Computed values

Task: estimate the PBE0@PBE result for the (110) surface of chalcopyrite AgGaS2 [I-42d] (10.2 Å film).
Answer: ionization energy 7.2 eV

Q: What does SCC-DFTB (tight binding) give for the (111) surface plane of elemental silver (Ag) (film thickness 9.6 Å)?
A: The surface energy is 1.1 J/m2.
As measured, Ag (Fm-3m) has a mean surface energy of 1.14 J/m² (crystal-vapour).

Task: estimate the optB88-vdW result for the (110) surface of LiGaS2 [I-42d] (4.0 Å film).
Answer: electron affinity 3.4 eV

Task: estimate the PBE0 result for tetragonal ordered YSc0.5In0.5N2 [I4/mmm].
Answer: calculated band gap 2.0 eV

Task: estimate the PBE result for the orthorhombic RbO (100) surface [Immm] (film thickness 4.2 Å).
Answer: surface energy 0.3 J/m2

Q: What does WC give for the tetragonal ordered Sn0.6Ge0.4 (100) surface [P4/mbm] (film thickness 12.0 Å)?
A: The density of states within about 0.2 eV of the Fermi level is 0.452 states/eV per atom.

Q: What does PET-MAD-S 1.6 (machine-learned potential) give for Zn6SeS2Te3 [P31m]?
A: The volume is 24 Å³/atom.

Task: estimate the HSE06@PBE result for neutral Se_Te in hexagonal MoSeTe [P-6m2] (24 atoms/cell).
Answer: calculated widest gap near the Fermi level 0.990 eV and calculated gap between filled and empty levels 0.990 eV